With r2SCAN, we obtain for Al3GaOs2 (space group C2) a bulk modulus of 206 GPa.
Calculations on WO3 (space group Amm2) with r2SCAN yield a bulk modulus of 165 GPa. In the lab, WO3 (P21/c) shows a bulk modulus of 27 GPa.
Calculations on CsBiO3 (space group Fd-3m) with r²SCAN+rVV10 yield a bulk modulus of 94 GPa.
Calculations on AgCd2BS4 (space group I-42m) with r2SCAN yield a bulk modulus of 73 GPa.
Calculations on IrRuVMg (space group F-43m) with r2SCAN yield a bulk modulus of 226 GPa.
Calculations on W2TeSe3 (space group P-6m2) with r²SCAN+rVV10 yield a bulk modulus of 48 GPa.
With r²SCAN+U+rVV10, we obtain for Re2MnNi4As4TeO26 (space group P-1) a bulk modulus of 99 GPa.
Calculations on Ir3LuGe2 (space group Imma) with LDA yield a bulk modulus of 204 GPa.